Calculated properties

electron-induced heterolytic cleavage C2H5F → CH2FCH2⁺ + H⁻ with isomerization of the cation in the gas phase, parent molecule: fluoroethane
functional: r²SCAN-D4//ωB97X-D3(BJ)
remark: not checked against measurements
0 K thermochemical threshold energy: 11.22 eV